Simulation summary

When Ag₄Zn₃Al₂ (P1̄) is calculated with r2SCAN with the coupling to phonons, the Sommerfeld constant γ from r2SCAN is 5.46 mJ/(mol K²).

We ran r²SCAN on Cu₂CdIn₂Se₅ (C222₁) and found that its bulk modulus is 59 GPa.

When Sc₅GeSe₅ (C2/m) is calculated with r²SCAN, the intrinsic resistivity at 300 K is 28.4 uOhm cm.

We ran a search for other structures (r2SCAN, from learned potentials' guesses) on V5C2 (C2/c) and found that its energy of the lowest-lying other polymorph found by crystal structure prediction with respect to the given structure is -49 meV atom⁻¹.

When AcMg₉Ag₂ (I4₁/amd) is calculated with r²SCAN, the ΔHf is -0.16 eV/atom.

When NiAsO₃ (P3̄1m) (temperature: 300) is calculated with Boltzmann equation in r2SCAN+U (remark: without scattering by spins), the average lattice thermal conductivity at 300 K from the Boltzmann transport equation with r2SCAN+U is 19.08 W/(m K), the κ_lat along the lowest-conductivity axis (T = 300 K, BTE, r²SCAN+U) is 14.74 W/(m K) and the κL,max/κL,min at 300 K from the r²SCAN+U phonon BTE is 1.44.

We ran HSE06 on RaCu2O2 (I41/amd) and found that its lattice thermal conductivity κa at 300 K (Boltzmann transport, HSE06 hybrid functional) is 3.55 W/(m K), its κph,b (300 K, HSE06 BTE) is 3.55 W/(m K), its HSE06 lattice thermal conductivity κ_lat in the c direction at 300 K from the phonon Boltzmann equation is 1.96 W/(m K), its Λ at κ_cum/κL = 0.5 (HSE06 phonon BTE, 300 K) is 12.4 nm, its average lattice thermal conductivity without isotope scattering at 300 K from the Boltzmann transport equation using HSE06 is 3.05 W/(m K) and its Γ_4ph/Γ_total of heat-carrying modes (300 K, BTE, HSE06) is 16.2 %.

We ran r²SCAN on CoNi₆Al (Fm3̄m) and found that its ΔHf is -0.20 eV/atom.